Computed values

formula, space group, case, theory, remark, result, experiment
Pb6S5Se, C2/m, -, HSE, -, a 7.347 Å; cell parameter along the b axis 12.74 Å; unit-cell edge length c 7.351 Å; density 7.593 g/cm³; average nearest-neighbor distance 2.975 Å; angle β between the conventional lattice vectors a and c 109.5 °, -
V3PdN, No. 221, -, DFT-LDA, -, ΔEf -0.80 eV/atom, -
Rb6OSe2, No. 164, -, HSE, -, theoretical minimum direct band gap 2.550 eV, -
Au2In3Sb2, Fmm2, -, v2-sregTM, -, theoretical energy gap 0.00 eV, -
MgHg2S2Se, Cmc21, -, r²SCAN, -, theoretical minimum direct band gap 0.982 eV, -
Y4LuP5, I4/m, +3% biaxial strain in the (001) plane, LAK, -, D(E) averaged from about 0.2 eV below to about 0.2 eV above EF 0.035 states/eV per atom, -
anti-Ruddlesden–Popper Ca4Bi2O, -, -, r²SCAN, -, volume 26.6 Å3/atom, -
anti-ReO3 Cu3N, -, (110)-plane biaxial strain: +0.8%, WC, doubtful: the gap is so narrow that the bands may be crossed or inverted, theoretical minimum direct band gap 0.549 eV, "Cu3N (Pm-3m): smallest direct gap 1.9 eV (direct Tauc gap, N-rich film sputtered in N2+Ar at 5.0 Pa, surface oxidised, transmission)"
Cd2Zn4S5Te, P3, -, GW (G₀W₀@r2SCAN), -, theoretical energy gap 2.81 eV, -
Sr6IrO, No. 162, -0.8% strain applied along the [0001] axis, vdW-DF2, -, D(E) averaged from about 0.2 eV below to about 0.2 eV above EF 0.596 states/eV per atom; energy difference ΔE with respect to the unstrained lattice 0.398 meV/atom; uniaxial stress (tension positive) -0.442 GPa, -
Ag2P2O7, No. 12, -, MACE-MPA-0 (machine-learned potential), -, ΔEf -1.57 eV/atom, -
La2NiCdO6, No. 148, -, CHGNet 0.3.0 (machine-learned potential), -, shear modulus (VRH average) 32.16 GPa; Hill-averaged Young's modulus 89.24 GPa; elastic constant C11 200.2 GPa; elastic constant C12 123.0 GPa; elastic constant C13 91.35 GPa; elastic constant C33 185.0 GPa, -